Within rev-vdW-DF2, the reaction Zr(CH3CH(CH2)CH3)CpCl2* → ZrCpCl2* + CH3CH(CH2)CH3* on Al-terminated D023-ZrAl3(110) (remark: the barrier may be too low, as DFT didn't follow the whole path) is found to have a TS Zr···C distance (bond cleavage) of 3.13 angstrom, an absolute value of the transition-state imaginary frequency, frozen slab of 27 cm^-1, a net adsorbate charge at the transition state from Bader analysis of -1.20 e and a zero-point vibrational energy correction to the forward reaction barrier of -0.01 eV. AlAs (No. 216) (constant hydrostatic P = 4 GPa, tension ∥ [100], other σ_ij relaxed, σ and ε referenced to the state under P alone) was studied in DFT (PBEsol) (remark: not checked against measurements; in r2SCAN an instability sets in before the peak), where its ideal tensile strength σ_ideal at the first Cauchy stress maximum equals 24.4 GPa and its engineering strain at the peak of the tensile stress–strain curve equals 29 %. Within r2SCAN+rVV10, an adsorbed iron cluster of 4 atoms on clean GaN(10-10) (lowest-energy isomer identified, without surface reaction) (remark: this method missed its lab check; rests on an intact structure that is metastable against reacting with the surface; the flat form isn't level) is found to have a per-atom energy with the bulk metal as zero of 1.43 eV, an average binding energy per atom of the supported cluster, free-atom reference (positive = bound) of 3.46 eV and an energy cost of dividing into two surface-bound clusters with 2 and 2 atoms of 1.15 eV. Within PBEsol at r2SCAN's lattice, Si on the Hf site neighboring a vacancy on the Hf sublattice in hafnon (HfO4Si) (charge -4, C2 symmetry, local vibrational mode: the highest of 3 found about its light atoms, in a phonon gap) (remark: its lab check passed, but had no case like this) is found to have a harmonic wavenumber of 768 cm^-1.